First-principles data

W (Im-3m), ordered alloy formed by replacing 1 out of every 16 W atoms with Ge, W15Ge (Pm-3m), neutral cell, [100] uniaxial tension with lateral and shear stresses relaxed; r2SCAN; d(W–W) (most elongated W–W bond, tensile strain ε = 0%) 3.175 Å; d(W–W) (most elongated W–W bond, tensile strain ε = 1%) 3.209 Å; d(W–W) (most elongated W–W bond, tensile strain ε = 2.5%) 3.259 Å; d(W–W) (most elongated W–W bond, tensile strain ε = 5%) 3.345 Å; d(W–W) (most elongated W–W bond, tensile strain ε = 7.5%) 3.431 Å; d(W–W) (most elongated W–W bond, tensile strain ε = 10%) 3.517 Å
amorphous HfO2 on monolayer MoS2, S atom (bonded to 3 Mo at 2.35 to 2.36 Å; 3.2 Å from the defect's centre; 1.5 Å into the monolayer MoS2 from the other interface) at an S vacancy (charge 0; 1.5 Å into the monolayer MoS2 from the interface) in a stack; r2SCAN ΔSCF on HSE06+D3(BJ) geometries (remark: atoms' shifts narrowly missed their lab check; one small model of the interface); S 2p core-level shift relative to the same atom in the defect-free structure -0.07 eV
α-cristobalite SiO2(101) with a single-silanol density of 4.9 nm⁻², reaction O-Ta(NMe2)4* + NH2 → O-Ta(NMe2)3(NMeCH2)* + NH3 (hydrogen abstraction by a radical; following O-H* + Ta(NMe2)5 → O-Ta(NMe2)4* + HNMe2; the grafted Ta is bonded to one O of the surface), 1.63 nm² supercell; HSE06-D3(BJ)//r2SCAN+rVV10; calculated gap between the highest occupied and lowest unoccupied levels of the unreacted thin slab (surface states included) 4.71 eV; pre-reaction HOMO level of the slab relative to E_vac -5.67 eV; slab LUMO energy relative to vacuum before the reaction step -0.96 eV; calculated HOMO–LUMO gap of the thin slab at the TS (including surface states) 2.45 eV; calculated E_gap (thin slab, incl. surface states, after reaction, any gas product removed) 2.08 eV; E_HOMO − E_vac of the slab after the reaction step with any gaseous product removed -3.67 eV
rutile GeO2 (P42/mnm), Mo in an interstitial position, at the chemical-potential limit giving the lowest formation energy, Δμ(Mo) = -0.89 eV (elemental reference); r2SCAN with HSE06 band edges (remark: a lower state may be missing; an unsure finite-size correction; not checked against measurements); E_form at the VBM (q = +6) -4.70 eV; E_form at the VBM (q = +5) -4.28 eV; E_form at the VBM (q = +4) -2.75 eV; E_form at the VBM (q = +3) -1.33 eV; midgap formation energy 4.31 eV
reaction Rh(MeCp)(chd)* → Rh(cyclo[C(CH2)CHCHCHCH])(chd)* + H* on Rh(111) precovered with 7.6 CO per nm², 1.57 nm² cell, chd: 1,3-cyclohexadiene; harmonic transition-state theory on r2SCAN+rVV10//rev-vdW-DF2 (remark: the same calculation in rev-vdW-DF2 missed its lab check on clean surfaces' barriers; the slab's lower magnetic state isn't used; may be too fast, as any rise to the separated fragments isn't counted); 200 °C forward rate constant, log10(k/s⁻¹) 10.7; 300 °C forward rate constant, log10(k/s⁻¹) 11.1; 400 °C forward rate constant, log10(k/s⁻¹) 11.3
unpassivated clean GaAs(110) surface, reaction H2O(g) → OH* + H* (dissociative adsorption; OH goes to the Ga atom and H to the As atom) at two top atoms that face each other across a trough (bare Ga and bare As), 1.35 nm² surface cell; HSE06-D3(BJ)//r2SCAN+rVV10 (remark: r2SCAN+rVV10 missed its lab check on barriers); surface reaction barrier from the adsorbed reactant, E_act 1.04 eV; ΔE‡ measured from the infinitely separated reactants 0.12 eV; Ea,rev 0.24 eV
the reaction Ir(C2H4)2(acac)* → Ir(C2H4)2* + acac* on Ir(111) precovered with 6.2 CH3 per nm², 1.61 nm² cell, acac: acetylacetonate; harmonic transition-state theory on rev-vdW-DF2 (remark: this method missed its lab check on clean surfaces' barriers; may be too fast, as any rise to the separated fragments isn't counted); 200 °C forward rate constant, log10(k/s⁻¹) -4.5; 300 °C forward rate constant, log10(k/s⁻¹) -2.0; 400 °C forward rate constant, log10(k/s⁻¹) -0.2; log10(reaction probability per collision from the gas) at 300 °C, site blocking by the layer ignored -14.4
C (Fd-3m), W substitutional, q = +2, W relaxed off-site, no electron–phonon scattering, defect density 1e20 cm⁻³; HSE06 (partly with r2SCAN force constants) + T-matrix and Boltzmann transport (remark: the same calculation in r2SCAN missed its lab check on dopants that give free carriers; from a small supercell, whose images affect the defect strongly); average phonon-defect scattering rate at 4 THz 29 ns⁻¹; average phonon-defect scattering rate at 6 THz 1300 ns⁻¹; average phonon-defect scattering rate at 8 THz 190 ns⁻¹; average phonon-defect scattering rate at 12 THz 93 ns⁻¹; average phonon-defect scattering rate at 16 THz 180 ns⁻¹; average phonon-defect scattering rate at 24 THz 180 ns⁻¹
V2N (P-31m), gold impurity atoms dissolved, element-rich limits at μi = μi(pure element) or where a vacancy formation energy reaches zero, other compounds neglected; PBEsol on r2SCAN geometries (remark: not checked against measurements); equilibrium interstitial diffusion activation energy Q in the V-rich limit, measured from its lowest-energy site 4.06 eV; equilibrium interstitial diffusion activation energy Q in the N-rich limit, measured from its lowest-energy site 5.75 eV
(2H)_O in low-density a-InGaZnO4 (density 4.75 g/cm³); HSE06 (relaxed in HSE06) (remark: a learned potential made the glass; not checked against measurements; the RPA puts such levels lower in energy); SD of the (+2/0) CTL over sites 0.17 eV; σ of ε(+2/0) over sites, after any downhill hop at each charge 0.18 eV
CH3CH2I(a) → CH2CH2I(a) + H(a) on Ru(0001) precovered with 2.9 trimethylenemethane/nm², 1.02 nm² cell, tmm: trimethylenemethane; harmonic transition-state theory on RPBE//rev-vdW-DF2 (remark: an adsorbed state may be short-lived; further bonds break past the saddle); log₁₀(k_−1/s⁻¹), reverse step, per site with θ = 1 for each reacting adsorbate, T = 300 °C 8.2
F-43m phase of BAs with Mg-for-B substitution at 3.12% of the B positions (doping level 1.1×10²¹ cm⁻³), periodic charge-neutral doping, pristine r2SCAN lattice constants, SOC not included; TASK on r2SCAN geometries (remark: not checked against measurements); shift of the valence band maximum on doping, referenced to the host atomic cores 0.243 eV; spectral weight retained by the valence band edge 83 %; Mg contribution to the valence band maximum 1.5 %; change in CBM energy due to doping, with the host atom cores as reference 0.079 eV; unfolded spectral weight of the conduction band minimum 94 %; fraction of the conduction band edge state on magnesium 0.5 %
F absorbed interstitially beneath the Al-terminated (110) surface of γ-phase TiAl, indices of the four-atom cell, the most weakly bound atom of an adsorbed layer of 10.2 F atoms/nm² (7 per cell), with the others left on the surface, most stable site 2.15 to 5 Å deep; rev-vdW-DF2; perpendicular height of fluorine measured from the outermost atoms of the clean surface -2.70 Å; shortest d(F–Al) 1.86 Å; shortest d(F–Ti) 2.15 Å; nearest-neighbor F–F distance between this atom and the rest of the layer 4.67 Å; net Bader charge of F -0.99 e
Pd2Al3 (P-3m1), substrate-free layer, 3.1 nm thick, parallel to the (0001) plane, atomic layers: 30, termination: Al on Pd (both faces), unrelaxed first interlayer spacing: 1.02 Å, temperature: 300 K, current direction: [1-100]; r2SCAN (remark: not checked against measurements); G_ball/W (ΔEF = -0.2 eV) 22.1 G₀/nm; G_ball/W (ΔEF = -0.1 eV) 22.0 G₀/nm; G_ball/W (ΔEF = +0.1 eV) 19.7 G₀/nm; G_ball/W (ΔEF = +0.2 eV) 19.6 G₀/nm
the aqueous cleavage of the Si-C bond of Si(OSiH3)(OH)2-CH3 (a cluster model of a low-k organosilicate) by NH2O⁻, 3 further explicit waters, etchant at 1 mol/L, an alternative to the lowest path found, direct path with no adduct; PBE0-D3(BJ)/SMD//B3LYP-D4 (remark: this method missed its lab check); Gibbs free energy barrier at 25 °C (largest rise from the reactants or any preceding minimum) 153.6 kJ mol⁻¹
diamond-cubic Ge (Fd-3m), Pt in an interstitial position, neutral charge state; PBEsol (remark: from a small supercell, whose images affect the defect strongly); shortest Pt–Ge distance around Pt (×6) 2.51 Å
C-type Y2O3, F-on-O substitution next to a Ge-on-Y substitution, Y site (6 × O, 2.25–2.33 Å), q = -2; r2SCAN (remark: such values missed their lab check); O 1s XPS binding energy shift from the pristine host (initial-state approximation, one atom 4.0 Å away from the defect center) -0.58 eV; O 1s XPS binding energy shift from the pristine host (initial-state approximation, one atom 4.1 Å away from the defect center) -0.54 eV; O 1s XPS binding energy shift from the pristine host (initial-state approximation, one atom 4.3 Å away from the defect center) -1.26 eV
a-GaZnO (Ga:Zn = 1:2), O atom (bonded to 4 Zn; 3.14 Å from the defect) at an O vacancy (charge +2; the missing O was bonded to 1 Ga and 3 Zn; nearest metals Ga at 2.1 Å, Zn at 2.4 Å, Zn at 2.4 Å, Zn at 2.6 Å and Zn at 3.3 Å); r2SCAN (remark: such values missed their lab check; a learned potential made the glass; includes a lasting rearrangement of the glass; the sign means little, as η is near 1); nuclear quadrupole coupling constant C_Q of ¹⁷O 1.68 MHz; EFG tensor asymmetry 0.96
a-GaZnO (Ga:Zn = 1:5), Zn atom (bonded to 4 O; 3.51 Å from the defect) at an O vacancy holding one H (charge +1; as H on metal; the missing O was bonded to 1 Ga and 3 Zn; nearest metals Ga at 1.8 Å, Zn at 2.1 Å, Zn at 2.6 Å, Zn at 2.8 Å and Ga at 3.2 Å); LAK on r2SCAN geometries (remark: such values missed their lab check; a learned potential made the glass); nuclear quadrupole coupling constant C_Q of ⁶⁷Zn 23.8 MHz
LaAlO3 glass, reaction La-O + H2 → La-H + H-O of one molecule with one La-O bond, site: one bond selected for low TS energy, length: 2.4 Å, attacked La neighbours: 7 O, leaving O neighbours: 1 Al + 2 La, angles to the bond at O: 102°, 125°; transition-state theory on r2SCAN+rVV10 (remark: not checked against measurements; a learned potential made the glass; the search is unsure in glasses with a metal; rough, as the saddle's unstable mode wasn't resolved; no tunnelling or back reaction); log₁₀ k (k in s⁻¹, from the reactant complex, 400 °C) 12.0; log10(r/s⁻¹) for the per-bond rate r at 400 °C and an equilibrium gas pressure of 1 bar 2.9; log₁₀ k (k in s⁻¹, from the reactant complex, 900 °C) 12.2; log10(r/s⁻¹) for the per-bond rate r at 900 °C and an equilibrium gas pressure of 1 bar 4.4
MgO (Fm-3m), Ga-on-Mg substitution next to a Sc-on-Mg substitution, charge -1, spin 1/2, about C2v symmetry, nucleus: O with 5 Mg at 1.96 to 2.15 Å, 3.64 Å from the atom with the most spin, mean of 2 alike; HSE06; ¹⁷O principal hyperfine coupling constant (smallest in magnitude) -18.5 MHz; ¹⁷O principal hyperfine coupling constant (middle by magnitude) -19.3 MHz; ¹⁷O A-tensor eigenvalue of largest magnitude -27.2 MHz; core-polarisation term of the isotropic ¹⁷O HFCC 1.46 MHz
wurtzite AlN, Ca-on-Al substitution next to a Li-on-Al substitution, ground-state configuration in each charge state; r2SCAN (remark: the pair may not be bound; not checked against measurements); P_min (q = -3, EF at VBM), lowest principal value of the elastic dipole tensor Pij (P > 0 for expansion) -3.9 eV; second-largest principal value of the elastic dipole tensor Pij at q = -3 with the Fermi level at the valence band edge (positive sign for expansion) 35.7 eV; maximum eigenvalue of the elastic dipole tensor Pij for q = -3 and EF = E_VBM (positive = expansive) 35.8 eV
amorphous In-Ga-Zn oxide (In:Ga:Zn = 5:1:3), O atom (bonded to 2 Ga and 2 Zn at 1.88 to 2.04 Å), defect-free, quenched sample 6; r2SCAN with semicore states (remark: such values missed their lab check; a learned potential made the glass); nuclear quadrupole coupling constant C_Q of ¹⁷O 1.68 MHz
subsurface interstitial N under the Al/Ir-terminated IrAl(110) surface, the most weakly bound atom of an adsorbed layer of 5.9 N atoms/nm² (3 per cell), with the others left on the surface, most stable site up to 2.15 Å deep; r2SCAN+rVV10 on rescaled rev-vdW-DF2 geometries (remark: the same calculation in rev-vdW-DF2 missed its lab check on pure metals; the layer reconstructs the surface, and other reconstructions may be lower; reference state: metastable, as a structure with two adatoms bonded lies lower); E_rel with respect to N_ads 1.32 eV
Mg-doped monoclinic ZrO2 (P21/c) with 3.12% of cation sites doped, charge-compensating O vacancies on 1.56% of O sites and uncompensated O vacancies on a further 1.56%, fully relaxed Zr31MgO62 supercell, one special quasi-random structure; r2SCAN+rVV10; mean Born charge of magnesium 2.35 e; mean Born charge of zirconium 5.20 e; mean Born charge of oxygen -2.64 e
Pb2ZrTiO6 (R3m), Co in an interstitial position; r2SCAN with HSE06 band edges (remark: a lower state may be missing; less sure for a partly filled d or f shell; the host's gap is unsure); ε(0/+1) − Ev 3.07 eV; donor ionization energy (0/+1) 0.81 eV
Ni2Si (Pnma), substrate-free layer, 0.74 nm thick, parallel to the (010) plane, 4 atomic layers thick, [100] transport direction, T = 300 K; r2SCAN (remark: not checked against measurements); G_ball/W (ΔEF = -0.2 eV) 4.28 G₀/nm; G_ball/W (ΔEF = -0.1 eV) 4.49 G₀/nm; G_ball/W (ΔEF = +0.1 eV) 6.30 G₀/nm; G_ball/W (ΔEF = +0.2 eV) 6.94 G₀/nm
silicon monovacancy near the interface of Si3N4 with the (111) face of silicon, 3.7 Å from interface 1 into the Si, bonded to 4 Si atoms; HSE06 (remark: one site in one model; shallow levels aren't counted; the defect moves or rebonds away from this site); most stable defect charge state with the Fermi energy at the top of the silicon valence band 0.00 e; stable charge q with the Fermi energy at the bottom of the Si conduction band -1 e
m-HfO2, Ta-on-Hf substitution next to an Y-on-Hf substitution, ground-state configuration in each charge state; HSEsol (remark: the supercell may bias an open shell's anisotropy; not checked against measurements); rate of change of the formation energy with equibiaxial tensile strain in (001), charge -1, Fermi level at the top of the valence band -107 meV/%; strain derivative of the defect formation energy under uniaxial tension along [100], charge state -1, Fermi level at the VBM -83 meV/%
O3 on clean TaC(100), molecularly adsorbed at 0.78 per nm²; rev-vdW-DF2 (remark: at best metastable, as a reacted form is lower in r2SCAN+rVV10); d_min(O_ads-Ta_surf) 1.96 Å
a-InGaO (In:Ga = 1:1), In atom (bonded to 6 O; 3.79 Å from the defect) at an O vacancy with one H 2.1 Å away (charge -1; as H on metal; the missing O was bonded to 2 In and 1 Ga; the metals nearest to the vacant site are Ga at 1.6 Å, In at 2.0 Å, In at 2.2 Å, In at 3.7 Å and Ga at 3.7 Å); LAK on r2SCAN geometries (remark: such values missed their lab check, which had only other elements; a learned potential made the glass; it may ionize in a larger cell; metals trap two of the electrons, and in HSE06 such forms are almost never as stable as charge +1; the sign means little, as η is near 1); ¹¹⁵In NMR quadrupolar coupling parameter C_Q -195 MHz
adsorbate-free wurtzite-type ZnO(10-10), surface Zn atom (bonded to 4 O; 1.1 Å below the adsorbate-free surface's top heavy atom) beside the adsorbed product of the step AlMe2* → AlMe* + Me* (earlier: AlMe3 monomer dissociates at its bond to Me), areal coverage of 0.75 per square nanometer; r2SCAN ΔSCF on r2SCAN+rVV10 geometries (remark: its lab check passed, but had no case like this; its calibration, in a metal, may not carry over; the product may have lower forms); binding energy Eb of the zinc 2p3/2 level with respect to the vacuum level of the surface without adsorbates (calibrated to one measured line) 1026.49 eV